Calculated properties

C10H12Cl2N2Si (C2/c, monoclinic)
functional: r2SCAN+rVV10
energy of formation: -0.2 eV/atom

Ba3In2Si3 (Cmcm, orthorhombic)
functional: DFT (r2SCAN)
energy of formation: -0.4 eV/atom

Mg3Pd2Ga4 (C2/m, monoclinic)
functional: DFT (r2SCAN)
energy of formation: -0.5 eV/atom

Rb3NaZn2H8 (P-3m1, trigonal)
functional: DFT (r2SCAN)
energy of formation: -0.3 eV/atom